Computed values

Ga2GeO4F2 [Pnma] was studied in r2SCAN, where its hole mass (along c) equals 1.4 m_e, its hole mass (along b) equals 4.5 m_e and its hole mass (along a) equals 5.3 m_e. Within r²SCAN+rVV10, C10H22Cl2CuN2O8S2 [#2] is found to have a hole mass (at 4° from a) of 4.8 m_e, a hole mass (at 11° from [111]) of 6.0 m_e and a hole mass (at 19° from [01−1]) of 32 m_e. CdBaF4 [#36] was studied in r2SCAN, where its hole mass (along a) equals 0.72 m_e and its hole mass (along c) equals 17 m_e. Within r²SCAN+rVV10, CsAgBaCl4 [P21/m] is found to have a hole mass (along b) of 0.78 m_e, a hole mass (normal to the bc plane) of 16 m_e and a hole mass (along c) of 38 m_e. Ag2AsPS4 [#1] was studied in r²SCAN+rVV10, where its hole mass (at 6° from [1−1−1]) equals 0.59 m_e, its hole mass (at 7° from [101]) equals 1.8 m_e and its hole mass (at 23° from [11−1]) equals 4.7 m_e. Within r²SCAN+rVV10, C10H10K2O8S2 [#14] is found to have a hole mass (along b) of 3.8 m_e and a hole mass (along c) of 4.6 m_e. Within r²SCAN+rVV10, C12H14Cl2N2Zn [#15] is found to have a hole mass (along b) of 1.7 m_e and a hole mass (at 4° from the normal to the bc plane) of 20 m_e. Within r²SCAN+rVV10, Rb2BaSe2O6 [#166] is found to have a hole mass (in the ab plane) of 2.9 m_e and a hole mass (along c) of 1.4 m_e. GaSrF5 [#87] was studied in r2SCAN, where its hole mass (in the ab plane) equals 26 m_e and its hole mass (along c) equals 7.6 m_e. Within r²SCAN+rVV10, SnBeCu2Te4 [#82] is found to have a hole mass (in the ab plane) of 0.41 m_e and a hole mass (along c) of 0.43 m_e. WAl6Ca4O16 [#82] was studied in r2SCAN, where its hole mass (in the ab plane) equals 8.7 m_e and its hole mass (along c) equals 8.2 m_e. Within r²SCAN+rVV10, Tl2Hg3S2 [#65] is found to have a hole mass (along b) of 0.33 m_e, a hole mass (along c) of 0.49 m_e and a hole mass (along a) of 0.57 m_e. KCo4P3O12 [#58] was studied in r²SCAN+U, where its hole mass (along c) equals 6.2 m_e and its hole mass (along a) equals 42 m_e. WBaN3 [#1] was studied in r2SCAN, where its hole mass (at 19° from [111]) equals 0.86 m_e, its hole mass (at 7° from [1−11]) equals 0.98 m_e and its hole mass (at 26° from [1−1−1]) equals 6.2 m_e. KHTeOF4 [#4] was studied in r2SCAN, where its hole mass (along a) equals 3.8 m_e and its hole mass (along b) equals 27 m_e. PuLiBr6 [#12] was studied in r²SCAN+rVV10, where its hole mass (at 8° from [10−1]) equals 1.8 m_e, its hole mass (along b) equals 5.7 m_e and its hole mass (at 8° from [101]) equals 8.1 m_e. SnMnAg2Se4 [#31] was studied in r²SCAN+rVV10, where its hole mass (along a) equals 0.41 m_e, its hole mass (along c) equals 2.5 m_e and its hole mass (along b) equals 3.7 m_e. Within r2SCAN, post-perovskite ZnNaF3 is found to have a hole mass (along c) of 1.1 m_e, a hole mass (along a) of 33 m_e and a hole mass (along b) of 44 m_e. Within r²SCAN+rVV10, NdTlP2S7 [#14] is found to have a hole mass (along b) of 1.1 m_e, a hole mass (at 10° from [10−1]) of 1.4 m_e and a hole mass (at 13° from [101]) of 2.4 m_e. AgV2P3O11 [#15] was studied in r²SCAN+U, where its hole mass (at 2° from [101]) equals 3.8 m_e, its hole mass (at 16° from [10−1]) equals 11 m_e and its hole mass (along b) equals 13 m_e. AuYGeTe3 [#11] was studied in r²SCAN+rVV10, where its hole mass (along b) equals 0.21 m_e, its hole mass (at 12° from [10−1]) equals 0.54 m_e and its hole mass (at 21° from the normal to the bc plane) equals 1.7 m_e. RbAgS3 [C2/c] was studied in r²SCAN+rVV10, where its hole mass (at 19° from the normal to the bc plane) equals 0.85 m_e, its hole mass (at 19° from c) equals 3.4 m_e and its hole mass (along b) equals 24 m_e. Ca5SrBr12 [#12] was studied in r²SCAN+rVV10, where its hole mass (normal to the ab plane) equals 0.59 m_e, its hole mass (along a) equals 2.3 m_e and its hole mass (along b) equals 2.3 m_e. Within r2SCAN, RuAg3Cl2F6 [#12] is found to have a hole mass (at 10° from [101]) of 1.3 m_e, a hole mass (along b) of 2.1 m_e and a hole mass (at 28° from c) of 4.7 m_e. EuN3O9 [#14] was studied in r²SCAN+rVV10, where its hole mass (along b) equals 2.1 m_e. TlMoO2(PO4) [Fddd] was studied in r2SCAN, where its hole mass (along b) equals 4.3 m_e, its hole mass (along a) equals 4.5 m_e and its hole mass (along c) equals 9.0 m_e. GaOF [#14] was studied in r2SCAN, where its hole mass (at 2° from c) equals 3.4 m_e, its hole mass (along b) equals 6.3 m_e and its hole mass (at 2° from the normal to the bc plane) equals 28 m_e. Within r²SCAN+rVV10, Ca5Sb3F [I4/mcm] is found to have a hole mass (in the ab plane) of 0.26 m_e and a hole mass (along c) of 1.3 m_e. C17H13N [#15] was studied in r²SCAN+rVV10, where its hole mass (at 4° from c) equals 16 m_e and its hole mass (along b) equals 21 m_e. BaCu2GeSeS3 [P1] was studied in r2SCAN, where its hole mass (at 9° from [1−11]) equals 0.49 m_e, its hole mass (at 10° from [10−1]) equals 0.72 m_e and its hole mass (at 7° from b) equals 1.2 m_e. Pr3Si2S8Br [#15] was studied in r2SCAN, where its hole mass (along a) equals 1.3 m_e, its hole mass (along b) equals 3.0 m_e and its hole mass (normal to the ab plane) equals 4.3 m_e. Within r²SCAN+rVV10, CeNaSe2 [#166] is found to have a hole mass (in the ab plane) of 26 m_e.